First-principles data

At the transition-state theory on optB88-vdW//r²SCAN+rVV10 level, bis(cyclopentadienyl)dimethylhafnium adsorbed on a full inhibitor layer of acetic acid (bound by AcOH + OH* → C2H3O2* + H2O; 3.4 per nm²), less one molecule per cell, on OH-terminated amorphous SiO2 (4.1 OH nm⁻²) (1.45 nm² cell) (remark: not checked against measurements; one patch of a glass that a learned potential made; the slab has a lower form; with estimated vibrations) shows an activation energy for molecular desorption from the Arrhenius equation at 250 °C of 0.91 eV, a common logarithm of k_des in s⁻¹ for the molecularly adsorbed species leaving intact at 150 °C of 7.0, a common logarithm of k_des in s⁻¹ for the molecularly adsorbed species leaving intact at 250 °C of 9.1 and a common logarithm of k_des in s⁻¹ for the molecularly adsorbed species leaving intact at 350 °C of 10.4. At the transition-state theory on ωB97M-V//r²SCAN+rVV10 level, bis(ethylcyclopentadienyl)ruthenium adsorbed on a full inhibitor layer of CF3COOH (bound by CF3COOH + NH2* → C2O2F3* + NH3; 3.4 per nm²), less one molecule per cell, on amorphous Si3N4 surface with 4.3 NH2 nm⁻² and 4.3 NH nm⁻² (1.16 nm² cell) (remark: not checked against measurements; one patch of a glass that a learned potential made; the slab has a lower form; with estimated vibrations) shows an activation energy for molecular desorption from the Arrhenius equation at 250 °C of 0.86 eV, a common logarithm of k_des in s⁻¹ for the molecularly adsorbed species leaving intact at 150 °C of 7.9, a common logarithm of k_des in s⁻¹ for the molecularly adsorbed species leaving intact at 250 °C of 9.9 and a common logarithm of k_des in s⁻¹ for the molecularly adsorbed species leaving intact at 350 °C of 11.2.